Calculated properties

Formula	Space group	Case	Functional	Remark	Result
Si	-	Fe interstitial, μ_tot(q = +1) = 3 μB, μ_tot(q = 0) = 2 μB	DD-r²SCAN + one-dimensional multiphonon theory with HSE06 coupling	this level is far from its measurements; from an extrapolated curve; other routes probably dominate; such values missed their lab check badly, and real capture can be far faster	direct multiphonon electron capture cross-section at 300 K, charge state +1 3.5e-22 cm²; σ_p (direct multiphonon, 300 K, q = 0) 6.6e-19 cm²
Zr(NMe2)4 adsorbed on bare bixbyite Y2O3(111)	-	coverage 0.52 × 10¹⁴ cm⁻², molecular state	RPBE-D3//r²SCAN+rVV10	not checked against measurements	binding energy to the surface (negative if bound) -2.85 eV
Ru	P63/mmc	slip by 1/3[1-100] on (0001), under 3% tensile strain along the plane's normal, counting the work against that constant stress	r2SCAN	not checked against measurements	unstable SFE with out-of-plane relaxation only 802 mJ/m²; position of the unstable stacking fault as a fraction of the slip vector (normal relaxation only) 0.55; maximum restoring stress, relaxation along the plane normal only 15.55 GPa; γ-surface energy at the full slip vector, atoms relaxed only perpendicular to the slip plane 521 mJ/m²
O vacancy with 2 neighboring O replaced by 2 N, near the a-HfO2/a-InGa3Zn2O8 interface	-	0.2 Å from interface 1 on the amorphous HfO2 side	TASK	one site in one model; the glass itself may hold the carrier; includes a wider rearrangement of the stack; the defect moves or rebonds away from this site; a nearby site is lower; a lower state of another sort isn't counted; the same calculation in HSE06 missed its lab check	Fermi level above the amorphous InGa3Zn2O8 VBM at which charge states +4 and +3 have equal formation energy 0.67 eV
gaseous SeCl2	-	name: selenium dichloride	binary-encounter-Bethe (BEB) theory on Hartree-Fock orbitals with an ωB97M-V threshold	not checked against measurements	total electron-impact ionization cross section at 10 eV 0.128 Å²; total electron-impact ionization cross section at 12 eV 0.529 Å²; total electron-impact ionization cross section at 15 eV 1.57 Å²; total electron-impact ionization cross section at 20 eV 4.12 Å²; total electron-impact ionization cross section at 30 eV 7.30 Å²; total electron-impact ionization cross section at 50 eV 9.72 Å²
amorphous InGaZnO_x (In/Ga/Zn molar ratio 2/1/2)	-	In atom (with a share of the trapped electrons; neighbours O at 2.20, 2.24, 2.24, 2.32 and 2.39 Å; nearest metal Zn at 2.87 Å; 1.86 Å from the defect) at an O vacancy (charge 0; the missing O was bonded to 2 In, 1 Ga and 1 Zn; nearest metals Zn at 1.5 Å, In at 1.9 Å, Ga at 2.5 Å, In at 2.6 Å and Zn at 3.1 Å)	LAK on r²SCAN geometries	such values missed their lab check, which had only other elements; a learned potential made the glass	¹¹⁵In C_Q 145 MHz; asymmetry parameter of the nuclear quadrupole interaction 0.28
the gas-phase silylation Ru(CH3)Cp(CO)2 + SiH4 → Ru(SiH3)(CH3)(CO)2 + CpH	-	-	PBE0-D3(BJ)//ωB97X-D3(BJ)	not checked against measurements	molar reaction enthalpy Δ_rH at T = 298 K 168.0 kJ mol⁻¹
a-SiO2 with 4.1 surface OH sites per nm²	-	etch step (*O)2SiF2 + FNO(g) → (*O)SiF3 + *ONO (FNO breaking the Si-O back bond; once the site has reacted with 1 HF), Si site with initial bond lengths Si-F 1.57, 1.58 Å and Si-O 1.60, 1.61 Å, breaking the 1.61 Å bond, 1.45 nm² cell	transition-state theory on r²SCAN+rVV10	this method missed its lab check on barriers; a lower path may exist; one patch of a glass that a learned potential made; one site of one small amorphous model; the surface is metastable, as it has a lower form	common logarithm of the rate in s⁻¹ per empty site for crossing the barrier from the gas at 1 Torr and 25 °C 1.9; common logarithm of the rate in s⁻¹ per empty site for crossing the barrier from the gas at 1 Torr and 250 °C 1.7; common logarithm of the rate in s⁻¹ per empty site for crossing the barrier from the gas at 1 Torr and 600 °C 1.7; log10 k (k in s⁻¹, reaction from the adsorbed state, 25 °C) 4.3; log10 k (k in s⁻¹, reaction from the adsorbed state, 250 °C) 7.3; log10 k (k in s⁻¹, reaction from the adsorbed state, 600 °C) 9.0
low-density amorphous InGaZnO4 (5.24 g/cm³)	-	O atom (bonded to 1 In, 1 Ga and 1 Zn; to 2 In, 1 Ga and 1 Zn without the defect; 2.59 Å from the defect) at an O vacancy holding one H (charge +1; as H on metal; the missing O was bonded to 2 Ga and 1 Zn; nearest metals Ga at 1.7 Å, Zn at 1.8 Å, Ga at 2.8 Å, Zn at 3.4 Å and Ga at 3.7 Å)	LAK on r²SCAN geometries	such values missed their lab check; a learned potential made the glass; the structure isn't a minimum in HSE06; includes a lasting rearrangement of the glass	¹⁷O QCC (C_Q) 4.73 MHz
the bcc W(110) / 3 atomic planes of N-terminated rock-salt TiN(111) / fcc Cu(111) junction	-	listed from the bottom up, matched at 10:9:12 surface cells, strained by up to 2.2%, each crystal's close-packed rows turned from the last one's by 0° then 29°	LAK + Landauer transport	the same calculation in r2SCAN missed its lab check on sharp joins of pure metals; an idealized interface	resistance-area product 8.10 fΩ m²; mean reflection coefficient for electrons arriving from the bottom W layer 85.4 %; average electron reflection coefficient, incident from the top Cu 90.3 %; Landauer conductance per unit area 0.1084 ×10¹⁵ S/m²
Al2 O3	R-3c	(11-20) cleavage, corundum lattice, split between atomic layers spaced by 0.54 Å, exposing oxygen on each side	HSE06 on r²SCAN geometries	not checked against measurements	relaxed W_sep (1×1 cell, total for the two surfaces) 4.24 J m-2
SiOₓ glass (x = 1.5, simulated as Si44O66)	-	reaction Si-O + HF → Si-F + H-O of one molecule with one Si-O bond, at one 1.65 Å bond picked for a low product, with the attacked Si bonded to 2 O and 2 Si, and the leaving O to 2 Si at an angle of 153° to the bond, with the molecule beside it, before it reacts	r²SCAN+rVV10	the glass is a bond-switching model	Bader charge on the attacked Si atom 1.65 e; AIM charge on the departing oxygen atom -1.64 e; atoms-in-molecules (AIM) net charge of the molecule's fluorine -0.80 e; Bader charge of the transferred hydrogen 0.76 e